Task: estimate the r2SCAN+rVV10 result for In1 S3 Si1 (R$\bar{3}$) (temperature: 300).
Answer: lattice contribution to the thermal conductivity at 300 K, maximized over direction (Boltzmann equation, r2SCAN functional) 6.61 W/(m·K), average lattice thermal conductivity κ$_{L}$ at 300 K without isotope scattering (Boltzmann transport equation, r2SCAN) 5.18 W/(m·K), four-phonon scattering rate of heat-carrying phonons normalized to their total rate at 300 K (Boltzmann equation, r2SCAN functional) 6.2 %, MFP below which phonons contribute 50% of κ$_{lat}$ at 300 K (r²SCAN, BTE) 83.5 nm, lattice contribution to the thermal conductivity along a at 300 K (Boltzmann transport, r2SCAN functional) 6.61 W/(m·K) and b-axis κ$_{l}$ at T = 300 K obtained by solving the BTE with the r²SCAN functional 6.61 W/(m·K)

Q: What does r²SCAN give for the (310) surface of Fe5C2 (C2/c)?
A: The surface energy σ is 1.9 J/m^2.

Task: estimate the HSE06 result for B1 Ba3 Bi1 O3 (P6$_{3}$/mmc).
Answer: computed bandgap 2.3 eV

Task: estimate the r²SCAN result for Nb1 Se5 (Cmcm).
Answer: ΔH$_{f}$ -0.5 eV/atom

Task: estimate the derived from AMSET without the carriers' screening of phonons (r2SCAN's bands fitted to HSE06's, with spin-orbit coupling), and from the phonons' Boltzmann equation (r2SCAN) result for Cu2 Ge1 S2 Se2 Zn1 (C2).
Answer: n-type zT_max at 600 K with κ$_{lat}$ extrapolated from 300 K 0.169

Task: estimate the r2SCANh result for TlAgPbAs2S5 (P-1).
Answer: computed bandgap 2.3 eV

Task: estimate the r2SCAN+rVV10 result for Ga1 K1 Te2(211) surface (I$\bar{4}$2d).
Answer: surface energy σ 0.4 J/m^2

Task: estimate the ensemble Monte Carlo (on r2SCAN's valleys corrected by HSE06) result for Ga2 Ge1 N4 Zn1 (Pmn2$_{1}$) (bands: hse06, direction: fastest, kelvin: 300, field: 100, length: 50).
Answer: maximum of the electron velocity–field curve 3.14 10⁷ cm/s, field strength at which the electron drift velocity rises to 90% of its maximum 130 kV/cm, field E$_{p}$ at the maximum of the electron velocity-field characteristic 190 kV/cm, drop in electron drift velocity from its peak to its value at twice the peak field 35 %, electron v$_{d}$ (100 kV/cm) 2.49 10⁷ cm/s and average carrier energy for electrons under a 100 kV/cm applied field 0.117 eV

Q: What does HSE06+D3 give for In2SbP (I-42d)?
A: The magnetic moment is 0.0 μB per atom.

Q: What does r²SCAN give for Fe1 Mg4 Rh5 (P4/mmm)?
A: The ΔH$_{f}$ is -0.4 eV/atom.

Q: What does r²SCAN give for Al1 Co4 Fe3(100) surface (P4/mmm)?
A: The surface energy σ is 2.6 J/m^2.

Task: estimate the Boltzmann equation in r2SCAN, with Y's mass set to 157.2 result for Gd5 O12 Y3 (I2$_{1}$2$_{1}$2$_{1}$) (temperature: 300, grain: 20, mass of: Y, mass: 157.2) (remark: without scattering by spins).
Answer: b-axis lattice thermal conductivity at 300 K (BTE, r2SCAN) with the atomic mass of one element changed 10.90 W/(m·K), phonon thermal conductivity in the c direction at 300 K from the BTE with r2SCAN force constants and one element assigned a different mass 10.80 W/(m·K) and average lattice thermal conductivity at 300 K for a grain size of 20 nm (BTE, r2SCAN, atomic mass of one element modified) 3.04 W/(m·K)

Task: estimate the r²SCAN result for S2 Sc4 Si1 (Cmc2$_{1}$).
Answer: bulk modulus B$_{0}$ 90 GPa

Q: What does DD-r2SCANH with spin-orbit coupling give for BaTiN2 (P4/nmm)?
A: The offset of the lowest direct gap above the band gap computed with DD-r²SCANH is 0.19 eV.

Q: What does r²SCAN give for Ba4 F3 O1 (R$\bar{3}$m)?
A: The net transport spin polarization along the majority-spin direction is 0.00 %, the lowest plasma frequency ω$_{p}$ along any direction is 1.54 eV, the maximum plasma frequency over all directions is 3.04 eV, the resistivity–MFP product is 29.6 10⁻¹⁶ Ω m², the ρ$_{0λ}$ along the optimal transport axis is 22.8 10⁻¹⁶ Ω m² and the resistivity scaling figure of merit ρ$_{0}$ × λ (worst axis) is 73.4 10⁻¹⁶ Ω m².

Q: What does r²SCAN give for Pd2 Sn2 Sr1 (P2$_{1}$/m)?
A: The average volume per atom is 23 Å³ per atom.

Q: What does r2SCAN with the gap of HSE06, with independent particles give for O20 Sn7 Ti3 (Cmmm)?
A: The largest principal refractive index at 633 nm is 2.18.

Task: estimate the r²SCAN result for Ga2 Pd1(111) surface (Fm$\bar{3}$m).
Answer: E$_{vac}$ − E$_{F}$ 4.3 eV

Q: What does time-dependent r2SCAN give for As2 Ni2 Pr1 (P4/nmm)?
A: The main EELS peak energy (TDDFT) is 18.0 eV.

Task: estimate the r2SCAN+rVV10 result for Ca1 O2 (I4/mmm).
Answer: magnetic moment 0.0 μB per atom

Q: What does DD-r2SCANH with spin-orbit coupling give for Hf3 N2 O3 (Cmcm)?
A: The computed bandgap is 5.2 eV.

Q: What does r²SCAN give for Ga2 Si1 Te1 (I$\bar{4}$2d)?
A: The lattice contribution to the thermal conductivity along a at 300 K (Boltzmann transport, r2SCAN functional) is 12.23 W/(m·K), the b-axis κ$_{l}$ at T = 300 K obtained by solving the BTE with the r²SCAN functional is 12.23 W/(m·K), the κ$_{L}$ along c at 300 K (r2SCAN-BTE) is 10.89 W/(m·K), the MFP below which phonons contribute 50% of κ$_{lat}$ at 300 K (r²SCAN, BTE) is 151.3 nm, the average lattice thermal conductivity κ$_{L}$ at 300 K without isotope scattering (Boltzmann transport equation, r2SCAN) is 12.17 W/(m·K) and the four-phonon scattering rate of heat-carrying phonons normalized to their total rate at 300 K (Boltzmann equation, r2SCAN functional) is 10.0 %.

Task: estimate the PBEsol result for MnP-type CrP.
Answer: theoretical density 5.87 g/cm^3, ΔE vs. competing phases -67 meV per atom and density of states at the Fermi energy 0.72 per eV per atom
Experiment gives it a density of 5.484 g/cm³ (X-ray).

Q: What does r²SCAN give for the (010) surface of Sc6Fe2Cd (Immm)?
A: The surface energy σ is 1.4 J/m^2.